Calculated properties

* Ta2W4Mo (space group R-3m): GGA-PBEsol enthalpy of formation -0.1 eV atom⁻¹
* Mo2ReSnS8 (space group Amm2, no. 38): optB88-vdW (remark: doubtful: it includes the strain energy of another functional's geometry) enthalpy of formation -0.6 eV atom⁻¹